Calculated properties

Within DFT-PBEsol, Bi_Sb (site 1 of 2) in Y8Sb3Te4 (C2/m, No. 12) (1 of 6 replaced) is found to have a ΔE_sub of 0.64 eV. Within DFT (r2SCAN), Fe_Nb in diniobium carbide (Nb2C) (P-3m1, No. 164) (1 of 18 replaced) is found to have a ΔE_sub of 2.52 eV.